Calculated properties

With HSE06+D3(BJ)//r2SCAN+rVV10, we obtain for a 4-atom In cluster on monolayer 1T-HfS2 (unreacted with the surface) (remark: the same calculation in r2SCAN+rVV10 missed its lab check; a larger cell may hold a lower, longer shape; the program warned about an electronic state) an energy of the heaped or upright form less the flat-lying form of 0.83 eV.
Calculations on a 2-atom Sn cluster on bare GaAs(110) (unreacted with the surface) with rev-vdW-DF2 (remark: the same calculation in r2SCAN+rVV10 missed its lab check) yield an energy of the heaped or upright form less the flat-lying form of 1.41 eV.
Calculations on a 5-atom Mn cluster on bare β-Si3N4(0001) (unreacted with the surface) with rev-vdW-DF2 (remark: the same calculation in r2SCAN+rVV10 missed its lab check; an atom lies within the surface; the surface is metastable, as it has a lower form) yield an energy of the heaped or upright form less the flat-lying form of 1.57 eV.
Calculations on 6-atom Bi cluster on the Ag(111) surface (no chemical reaction with the support) with PBEsol (remark: the same calculation in r2SCAN+rVV10 missed its lab check; a larger cell may hold a lower, longer shape) yield an energy of the heaped or upright form less the flat-lying form of 2.00 eV.
With rev-vdW-DF2, we obtain for a cluster of 4 Re atoms on the clean rutile TiO₂(110) surface (no chemical reaction with the support) (remark: the same calculation in r2SCAN+rVV10 missed its lab check; rests on an intact structure that is metastable against reacting with the surface; depends on the slab's thickness) an energy of the heaped or upright form less the flat-lying form of -0.02 eV.
Calculations on a cluster of 4 Re atoms on the bare MgO(100) surface (no chemical reaction with the support) with PBEsol (remark: the same calculation in r2SCAN+rVV10 missed its lab check) yield an energy of the heaped or upright form less the flat-lying form of 0.62 eV.
Calculations on a 2-atom Fe cluster on monolayer h-BN (unreacted with the surface) with PBEsol (remark: the same calculation in r2SCAN+rVV10 missed its lab check) yield an energy of the heaped or upright form less the flat-lying form of 0.05 eV.
Calculations on 6-atom Zn cluster on the Al(111) surface (no chemical reaction with the support) with PBEsol (remark: the same calculation in r2SCAN+rVV10 missed its lab check; a larger cell may hold a lower, longer shape) yield an energy of the heaped or upright form less the flat-lying form of 0.18 eV.